Computed values

| Formula | Symmetry | System | Functional | Result |
|---|---|---|---|---|
| MgCdHgS3 | P3m1 | - | HSE06@PBE | computed smallest direct gap 1.710 eV |
| ScHfTaO6 | P4_2nm | - | GGA-PBEsol | computed bandgap 3.47 eV |
| divanadium carbide | R-3m | on the lattice of Mo2C | LDA | electronic density of states near the Fermi level (within about 0.2 eV) 0.980 states/eV per atom; mean carrier speed at the Fermi energy 2.027 10⁵ m/s |
| Mg5TiSn2 | C222 | - | HSE | ΔHf -0.10 eV/atom |